4-layer MoS₂ with AbA BaB AcA CaC stacking, bottom-up stacking notation, uppercase anions; DFT (LDA) (remark: not checked against measurements); site-averaged electrostatic potential difference φ_2 − φ_1 (layers indexed bottom to top): 13.6 mV; site-averaged electrostatic potential difference φ_3 − φ_2 (layers indexed bottom to top): -81.1 mV; site-averaged electrostatic potential difference φ_4 − φ_3 (layers indexed bottom to top): -15.4 mV
bare MgO(100), reaction Mg* + TaCl5(g) → [1 Ta in Mg's place, with 3 Cl adsorbed]* + MgCl2(g) at a top Mg atom (originally bonded to 5 O), 1.41 nm² cell; ωB97M-V//r2SCAN+rVV10 (remark: not checked against measurements); reaction energy ΔE of the surface conversion: -1.97 eV
indium nitride, As interstitial; DFT (r2SCAN); QTAIM charge of the As atom with the defect in the +3 charge state: 1.20 e
Zr(NMe2)4 adsorbed on bare Ru(0001), coverage 0.99 per nm², intact; vdW-DF2 (remark: the same calculation in r2SCAN+rVV10 missed its lab check); adsorption energy, negative when adsorption is favourable: -1.94 eV
hydroxylated monoclinic HfO2(-111), with 2.3 terminal OH and 2.3 bridging OH per nm², surface O atom (bonded to 3 Hf; 1.3 Å below the surface's top heavy atom; one of 3 alike); r2SCAN ΔSCF on r2SCAN+rVV10 geometries (remark: its lab check passed, but had no case like this); O 1s BE (vs. E_vac, one-point calibration to experiment): 534.75 eV; XPS chemical shift of O 1s from the substrate component: -0.46 eV; initial-state term of ΔEB(O 1s) relative to the substrate line: -0.49 eV; final-state term of ΔEB(O 1s) relative to the substrate peak: 0.03 eV
dimerized Si₀.₅Ge₀.₅(100)-(2×1) with all dimer atoms singly capped by fluorine, etch step F2(g) → F (on a further Si) + F (on the site's own Si and its neighbour Ge), with the surface's Si-Ge parted (the first reaction of F2 near the Si-Si back bond of (*Ge)(*GeF)(*Si)SiF), at a site with one Si that starts bonded to F at 1.59, Si at 2.35, Ge at 2.39 and Ge at 2.47 Å, 1.22 nm² cell; rev-vdW-DF2//r2SCAN+rVV10 (remark: not checked against measurements; one random arrangement of the alloy); adsorption energy E_ads before reaction (negative = exothermic): -0.16 eV; ΔE_rxn from isolated reactants to product: -6.52 eV
amorphous Si₃N₄ surface with 4.3 NH₂ nm⁻² and 4.3 NH nm⁻², reaction [C4H10N]H* + RuO4 → [C4H10N]ORuO2(OH)* at a full inhibitor layer of butylamine (bound by BuNH2 → C4H11N*; 1.7 per nm²), 1.16 nm² supercell; HSE06-D3(BJ)//r2SCAN+rVV10 (remark: not checked against measurements; its edge-sharing tetrahedra may be unusually reactive; its electronic state is in doubt; one patch of a glass that a learned potential made; the adsorbed precursor is ionized, so this holds only at about one per cell; the slab has a lower form); energy barrier with respect to the adsorbed state: 1.04 eV
single Ir adatom on Mo(110) with both in-plane lattice constants reduced by 3%; transition-state theory on RPBE with r2SCAN+rVV10's prefactor (remark: not checked against measurements); hopping rate per path in the easiest direction at 25 °C: 0.16 s⁻¹; hopping rate per path in the easiest direction at 100 °C: 66 s⁻¹; hopping rate per path in the easiest direction at 250 °C: 61000 s⁻¹; hopping rate per path in the easiest direction at 400 °C: 2.7e+06 s⁻¹